DFT results

Crystal, Case, Functional, Remark, Result
AlAs (F-43m) with Se on 6.25% of the As sites (1.4×10²¹ cm⁻³), "periodic array of neutral dopants, at the undoped r2SCAN lattice, no spin-orbit coupling", HSE06 on r2SCAN geometries, not checked against measurements, "ΔE_VBM (doped minus undoped, host cores aligned) -0.114 eV; unfolded weight at the valence band edge Ev 96 %; Se contribution to the valence band maximum 2.4 %; doping-induced conduction band edge shift (aligned at the host cores) -0.107 eV; fraction of spectral weight preserved at the conduction band edge 99 %; Se contribution to the conduction band minimum 4.1 %"
AlP (F-43m) with C on 1.56% of the Al sites (3.8×10²⁰ cm⁻³), "periodic array of neutral dopants, at the undoped r2SCAN lattice, no spin-orbit coupling", TASK on r2SCAN geometries, not checked against measurements, "ΔE_VBM (doped minus undoped, host cores aligned) 0.023 eV; unfolded weight at the valence band edge Ev 98 %; C contribution to the valence band maximum 0.2 %; energy of the minority-spin valence band edge relative to the majority-spin edge 0.008 eV; doping-induced conduction band edge shift (aligned at the host cores) -0.004 eV; fraction of spectral weight preserved at the conduction band edge 95 %"
GaN (P63mc) with Cl on 1.39% of the N sites (6.1×10²⁰ cm⁻³), "periodic array of neutral dopants, at the undoped r2SCAN lattice, no spin-orbit coupling", r²SCAN, not checked against measurements, "ΔE_VBM (doped minus undoped, host cores aligned) -0.049 eV; unfolded weight at the valence band edge Ev 98 %; Cl contribution to the valence band maximum 0.1 %; doping-induced conduction band edge shift (aligned at the host cores) -0.075 eV; fraction of spectral weight preserved at the conduction band edge 98 %; Cl contribution to the conduction band minimum 0.4 %"
MgZnO2 (Pmc21) with Ce on 6.25% of the Zn sites (1.3×10²¹ cm⁻³), "ordered alloy, periodic array of neutral dopants, at the undoped r2SCAN lattice, no spin-orbit coupling", LAK on r2SCAN geometries, not checked against measurements, "ΔE_VBM (doped minus undoped, host cores aligned) -0.039 eV; unfolded weight at the valence band edge Ev 89 %; Ce contribution to the valence band maximum 0.0 %; energy of the minority-spin valence band edge relative to the majority-spin edge 0.000 eV; doping-induced conduction band edge shift (aligned at the host cores) 0.046 eV; fraction of spectral weight preserved at the conduction band edge 89 %"
P63mc AlN containing 3.0×10²¹ cm⁻³ of Si_Al substitutional defects (6.25% of Al sites), "periodic dopant array, charge state q = 0, cell fixed to the undoped r2SCAN lattice, local symmetry 3m, no SOC", TASK on r2SCAN geometries, "not checked against measurements; another form is close in energy, and other methods may prefer it; its carriers are neither clearly free nor bound", "ΔE_VBM (doped minus undoped, host cores aligned) -0.054 eV; unfolded weight at the valence band edge Ev 95 %; Si contribution to the valence band maximum 0.8 %"
CdTe (space group F-43m) doped with 4.5×10²⁰ cm⁻³ In occupying 3.12% of the Cd sublattice, "without spin-orbit coupling, r2SCAN+rVV10 cell size and shape kept as before doping, periodically spaced neutral dopants", r²SCAN, not checked against measurements; its carriers are neither clearly free nor bound, "ΔE_VBM (doped minus undoped, host cores aligned) -0.019 eV; unfolded weight at the valence band edge Ev 99 %; In contribution to the valence band maximum 0.2 %; energy of the minority-spin valence band edge relative to the majority-spin edge 0.007 eV"
"heavily copper-doped ZnTe (F-43m, 1.1×10²¹ dopant atoms/cm³ on 6.25% of the zinc sites)", "without spin-orbit coupling, r2SCAN+rVV10 cell size and shape kept as before doping, periodically spaced neutral dopants", TASK on r2SCAN geometries, not checked against measurements, "ΔE_VBM (doped minus undoped, host cores aligned) 0.252 eV; unfolded weight at the valence band edge Ev 85 %; Cu contribution to the valence band maximum 16 %; doping-induced conduction band edge shift (aligned at the host cores) 0.092 eV; fraction of spectral weight preserved at the conduction band edge 98 %; Cu contribution to the conduction band minimum 1.3 %"
"heavily zinc-doped AlP (F-43m, 1.5×10²¹ dopant atoms/cm³ on 6.25% of the aluminum sites)", "periodically repeated neutral dopants, lattice constants fixed at the undoped r2SCAN values, no SOC", TASK on r2SCAN geometries, not checked against measurements, "ΔE_VBM (doped minus undoped, host cores aligned) 0.209 eV; unfolded weight at the valence band edge Ev 88 %; Zn contribution to the valence band maximum 5.5 %; doping-induced conduction band edge shift (aligned at the host cores) 0.143 eV; fraction of spectral weight preserved at the conduction band edge 98 %; Zn contribution to the conduction band minimum 2.7 %"
"substitutionally Hf-doped Zn₂SnO₄ (P₄₁₂₂) (6.25% of Zn sites, 1.5×10²¹ cm⁻³)", "neutral dopants periodically arranged on sites of symmetry 2 with 6-fold oxygen coordination, undoped lattice constants from r2SCAN, SOC omitted", r²SCAN, "not checked against measurements; another form is close in energy, and other methods may prefer it", "ΔE_VBM (doped minus undoped, host cores aligned) -0.100 eV; unfolded weight at the valence band edge Ev 84 %; Hf contribution to the valence band maximum 0.2 %; doping-induced conduction band edge shift (aligned at the host cores) -0.100 eV; fraction of spectral weight preserved at the conduction band edge 99 %; Hf contribution to the conduction band minimum 1.3 %"
InAs (space group F-43m) doped with 2.8×10²⁰ cm⁻³ Tl occupying 1.56% of the In sublattice, "without spin-orbit coupling, r2SCAN+rVV10 cell size and shape kept as before doping, periodically spaced neutral dopants", TASK on r2SCAN geometries, not checked against measurements, "ΔE_VBM (doped minus undoped, host cores aligned) 0.008 eV; unfolded weight at the valence band edge Ev 100 %; Tl contribution to the valence band maximum 0.5 %; doping-induced conduction band edge shift (aligned at the host cores) -0.030 eV; fraction of spectral weight preserved at the conduction band edge 99 %; Tl contribution to the conduction band minimum 2.0 %"
GaP (space group F-43m) doped with 7.7×10²⁰ cm⁻³ S occupying 3.12% of the P sublattice, "periodically repeated neutral dopants, lattice constants fixed at the undoped r2SCAN values, no SOC", HSE06 on r2SCAN geometries, not checked against measurements, "ΔE_VBM (doped minus undoped, host cores aligned) -0.068 eV; unfolded weight at the valence band edge Ev 98 %; S contribution to the valence band maximum 1.4 %; doping-induced conduction band edge shift (aligned at the host cores) -0.085 eV; fraction of spectral weight preserved at the conduction band edge 83 %; S contribution to the conduction band minimum 4.5 %"
silicon (space group Fd-3m) with a substitutional selenium concentration of 1.5×10²¹ atoms/cm³ (3.12 at.%), "periodically repeated neutral dopants, lattice constants fixed at the undoped r2SCAN values, no SOC", r²SCAN, not checked against measurements; its carriers are neither clearly free nor bound, "ΔE_VBM (doped minus undoped, host cores aligned) -0.189 eV; unfolded weight at the valence band edge Ev 93 %; Se contribution to the valence band maximum 3.8 %"
"substitutionally Hf-doped Zn₂SnO₄ (P₄₁₂₂) (25% of Sn sites, 3.1×10²¹ cm⁻³)", "periodically repeated neutral dopants, lattice constants fixed at the undoped r2SCAN values, no SOC", HSE06 on r2SCAN geometries, not checked against measurements, "ΔE_VBM (doped minus undoped, host cores aligned) -0.007 eV; unfolded weight at the valence band edge Ev 98 %; Hf contribution to the valence band maximum 0.3 %; doping-induced conduction band edge shift (aligned at the host cores) 0.291 eV; fraction of spectral weight preserved at the conduction band edge 93 %; Hf contribution to the conduction band minimum 1.7 %"
R3m-structured InGaZnO₄ with 7.7×10²⁰ Ce atoms per cubic centimeter in place of 6.25% of its Ga atoms, "Ga and Zn on separate crystal planes, periodically arranged neutral dopants, cell fixed to the undoped r2SCAN one, spin-orbit interaction omitted", r²SCAN, not checked against measurements; its carriers are neither clearly free nor bound, "ΔE_VBM (doped minus undoped, host cores aligned) 0.002 eV; unfolded weight at the valence band edge Ev 96 %; Ce contribution to the valence band maximum 0.1 %; energy of the minority-spin valence band edge relative to the majority-spin edge 0.001 eV; doping-induced conduction band edge shift (aligned at the host cores) 0.068 eV; fraction of spectral weight preserved at the conduction band edge 86 %"
P63mc ZnO containing 2.6×10²¹ cm⁻³ of Ge_Zn substitutional defects (6.25% of Zn sites), "periodic neutral doping, host r2SCAN lattice, single mirror plane at the site, without spin-orbit coupling", LAK on r2SCAN geometries, not checked against measurements, "ΔE_VBM (doped minus undoped, host cores aligned) -0.075 eV; unfolded weight at the valence band edge Ev 66 %; Ge contribution to the valence band maximum 0.6 %"
cerium-doped β-Ga₂O₃ (C2/m) at a doping level of 6.3×10²⁰ cm⁻³ (1.67% of the gallium sites), "uncharged dopants in a regular array, each next to 6 oxygen atoms, r2SCAN lattice as before doping, SOC ignored", r²SCAN, "not checked against measurements; dopant states pin the Fermi level, so the carrier count is an estimate", "ΔE_VBM (doped minus undoped, host cores aligned) -0.009 eV; unfolded weight at the valence band edge Ev 95 %; Ce contribution to the valence band maximum 0.2 %; energy of the minority-spin valence band edge relative to the majority-spin edge 0.001 eV; doping-induced conduction band edge shift (aligned at the host cores) 0.064 eV; fraction of spectral weight preserved at the conduction band edge 96 %"
GaAlAs₂ (P-4m2) doped with silicon to 6.8×10²⁰ cm⁻³ (6.25% of the aluminum sites), "atomically ordered alloy, neutral dopants on a regular lattice, r2SCAN cell of the dopant-free crystal, SOC off", r²SCAN, not checked against measurements, "ΔE_VBM (doped minus undoped, host cores aligned) -0.043 eV; unfolded weight at the valence band edge Ev 99 %; Si contribution to the valence band maximum 0.4 %; doping-induced conduction band edge shift (aligned at the host cores) -0.058 eV; fraction of spectral weight preserved at the conduction band edge 96 %; Si contribution to the conduction band minimum 1.3 %"
"heavily beryllium-doped GaSb (F-43m, 1.1×10²¹ dopant atoms/cm³ on 6.25% of the gallium sites)", "without spin-orbit coupling, r2SCAN+rVV10 cell size and shape kept as before doping, periodically spaced neutral dopants", TASK on r2SCAN geometries, not checked against measurements, "ΔE_VBM (doped minus undoped, host cores aligned) 0.093 eV; unfolded weight at the valence band edge Ev 99 %; Be contribution to the valence band maximum 0.9 %; doping-induced conduction band edge shift (aligned at the host cores) 0.183 eV; fraction of spectral weight preserved at the conduction band edge 97 %; Be contribution to the conduction band minimum 1.3 %"
"heavily bromine-doped ZnSe (F-43m, 1.4×10²¹ dopant atoms/cm³ on 6.25% of the selenium sites)", "periodically repeated neutral dopants, lattice constants fixed at the undoped r2SCAN values, no SOC", HSE06 on r2SCAN geometries, not checked against measurements, "ΔE_VBM (doped minus undoped, host cores aligned) -0.131 eV; unfolded weight at the valence band edge Ev 95 %; Br contribution to the valence band maximum 1.7 %; doping-induced conduction band edge shift (aligned at the host cores) -0.219 eV; fraction of spectral weight preserved at the conduction band edge 99 %; Br contribution to the conduction band minimum 2.3 %"
"2H-WS₂:Zr (P63/mmc, [Zr] = 7.7×10²⁰ cm⁻³, 4.17% of W sites)", "non-SOC calculation, bulk layered phase, ordered array of charge-neutral dopants, undoped lattice constants from r2SCAN+rVV10", TASK on r2SCAN+rVV10 geometries, "not checked against measurements; its carriers just fill a band of the ordered array, and might be free in a random alloy", "ΔE_VBM (doped minus undoped, host cores aligned) 0.156 eV; unfolded weight at the valence band edge Ev 87 %; Zr contribution to the valence band maximum 3.6 %; doping-induced conduction band edge shift (aligned at the host cores) 0.040 eV; fraction of spectral weight preserved at the conduction band edge 94 %; Zr contribution to the conduction band minimum 0.4 %"
GaAlAs2 (P-4m2) with Mg on 12.5% of the Ga sites (1.4×10²¹ cm⁻³), "ordered alloy, periodic array of neutral dopants, at the undoped r2SCAN lattice, no spin-orbit coupling", r²SCAN, not checked against measurements, "ΔE_VBM (doped minus undoped, host cores aligned) 0.082 eV; unfolded weight at the valence band edge Ev 96 %; Mg contribution to the valence band maximum 0.8 %; doping-induced conduction band edge shift (aligned at the host cores) 0.223 eV; fraction of spectral weight preserved at the conduction band edge 86 %; Mg contribution to the conduction band minimum 0.7 %"
"heavily germanium-doped AlSb (F-43m, 1.1×10²¹ dopant atoms/cm³ on 6.25% of the aluminum sites)", "without spin-orbit coupling, r2SCAN+rVV10 cell size and shape kept as before doping, periodically spaced neutral dopants", r²SCAN, not checked against measurements, "ΔE_VBM (doped minus undoped, host cores aligned) -0.033 eV; unfolded weight at the valence band edge Ev 99 %; Ge contribution to the valence band maximum 1.2 %; energy of the minority-spin valence band edge relative to the majority-spin edge 0.012 eV"
"substitutionally Sn-doped MgZnO₂ (Pmc21, 12.5% of Mg sites, 2.6×10²¹ cm⁻³)", "atomically ordered alloy, neutral dopants on a regular lattice, r2SCAN cell of the dopant-free crystal, SOC off", LAK on r2SCAN geometries, not checked against measurements; the host is distorted throughout the cell, "ΔE_VBM (doped minus undoped, host cores aligned) -0.067 eV; unfolded weight at the valence band edge Ev 81 %; Sn contribution to the valence band maximum 0.1 %"
"substitutionally In-doped MgZnO₂ (Pmc21, 6.25% of Zn sites, 1.3×10²¹ cm⁻³)", "atomically ordered alloy, neutral dopants on a regular lattice, r2SCAN cell of the dopant-free crystal, SOC off", r²SCAN, not checked against measurements, "ΔE_VBM (doped minus undoped, host cores aligned) -0.044 eV; unfolded weight at the valence band edge Ev 95 %; In contribution to the valence band maximum 0.1 %; doping-induced conduction band edge shift (aligned at the host cores) -0.234 eV; fraction of spectral weight preserved at the conduction band edge 96 %; In contribution to the conduction band minimum 12 %"